The (11-20) facet of trigonal CsCaInBr6 (space group P312) (film thickness 10.8 Å) was studied in r2SCAN meta-GGA, where its surface energy equals 0.17 J/m². Within r2SCAN meta-GGA, a neutral Y vacancy (6-fold site) in Y8Si3Te3Se (space group R-3m) (30-atom cell) is found to have a mean outward shift of the defect site's first shell of neighbours of -0.059 Å and a largest shift of a host atom of 0.130 Å. Within r2SCAN+D4, the (010) surface of Cd3HgS3Se (space group Cm) (10.4 Å film) is found to have a computed smallest direct gap of 1.687 eV. A neutral v_Rh center in tetragonal TiRh2Sn (space group I4/mmm) (32 atoms per supercell) was studied in SOGGA11 (remark: doubtful: the average over energy may be far from the value at the Fermi level itself, and can even change the other way), where its density of states within about 0.4 eV of the Fermi level equals 0.502 states/eV per atom. Within r2SCAN+SOC, orthorhombic Pt6Cu2Zn (space group Fmmm) is found to have a density of states within about 0.4 eV of the Fermi level of 0.775 states/eV per atom. TaTi2WMo2 (space group P4/mmm) was studied in r2SCAN meta-GGA, where its elastic Debye temperature equals 229.1 K. Within AM05, a neutral v_Zn center in orthorhombic RbKZnGe (space group Amm2) (32 atoms per supercell) is found to have a largest spin moment on one atom of 0.000 μB. S substituting for P (next to 2 Ga and 2 In) in In2GaAlP4 (space group Amm2) (1 in 24) was studied in r2SCAN meta-GGA (remark: doubtful), where its substitution energy equals 0.40 eV.